First-principles data

According to G0W0@r2SCAN, tetragonal Mg2HgZnSe4 [I-42m, tetragonal] has a one-shot GW band gap of 2.55 eV.
At the G0W0@r2SCAN level, monoclinic Ga2TeSe2 [Cc, monoclinic] shows a one-shot GW band gap of 1.58 eV.
According to G0W0@r2SCAN, MgCd2Te3 [Cc] has a one-shot GW band gap of 2.53 eV.
According to G0W0@r2SCAN, Bi2SiO5 [Cmc21] has a one-shot GW band gap of 4.51 eV.